AlN₃Sc₂ (I4/mmm), +2.25% axial strain in the [001] direction by PBEsol (remark: without LO-TO splitting) → highest Γ-point phonon frequency 674 cm^-1
Co₂LaSiSn (I4mm), using the LaCo₂SiGe cell parameters by LDA → computed band gap 0.00 eV
AsGaIn₂P₂ (C2) by PBEsol+D3 → computed band gap 0.46 eV
CaINSr (R3m) by BLYP+D3(BJ) → formation energy from the elements -1.92 eV per atom
YAgSSe (Cmm2) by PET-MAD-S 1.6 (machine-learned potential) → formation energy from the elements -1.52 eV per atom
antiperovskite Co₃InN by HSE06 → mean atomic volume 11.1 Å³ per atom
WP₂ (tungsten diphosphide) (C2/m), -3% axial strain in the [100] direction by PBEsol → lowest zone-center optical phonon frequency (negative if imaginary) 134.6 cm^-1
Se₈Sn₃Te (R-3m), [11-20], [0001] shear strain component = +1.5% by vdW-DF-cx → DOS near EF (about ±0.4 eV) 0.272 states/eV per atom, energy relative to the unstrained structure 0.176 meV atom⁻¹, shearing stress (τ) 0.144 GPa